{"compound": "inward diffusive transport of nitrogen at the stepped (211)-oriented Ir surface", "system": "1.4 N atoms/nm², from its most stable site up to 2.15 Å deep to that 2.15 to 4.3 Å deep", "method": "r2SCAN+rVV10 + harmonic transition-state theory on rescaled rev-vdW-DF2 geometries and vibrations", "log₁₀ k (T = 200 °C, k in s⁻¹)": -18.3, "log₁₀ k (T = 300 °C, k in s⁻¹)": -12.8, "log₁₀ k (T = 400 °C, k in s⁻¹)": -9.0}
{"compound": "Zr2Al2O7 (amorphous)", "system": "reaction Al-O + NH3 → Al-NH2 + H-O of one molecule with one Al-O bond, at one 1.83 Å bond picked for a low transition state, with the attacked Al bonded to 5 O, and the leaving O to 2 Al and 1 Zr at angles of 111° and 127° to the bond", "method": "transition-state theory on r2SCAN+rVV10", "remark": "not checked against measurements; a learned potential made the glass; other bonds change too; may be several orders of magnitude too high; the search is unsure in glasses with a metal; the attacked bond doesn't fully break; no tunnelling or back reaction", "lg k at 25 °C (rate constant k in s⁻¹, reactant molecule already beside the bond)": -6.8, "common logarithm of the rate per bond in s⁻¹ at sorption equilibrium with 1 bar of gas at 25 °C": -12.0}